{"formula": "4H-silicon carbide", "case": "Ir-on-Si substitution, 4H polytype, charge 0, spin 1/2, on the hexagonal site of Si, about Cs symmetry", "xc": "DD-PBE0 on HSE06 geometries", "total carbon spin population [electrons]": 0.41, "total iridium spin population [electrons]": 0.37, "total silicon spin population [electrons]": 0.22}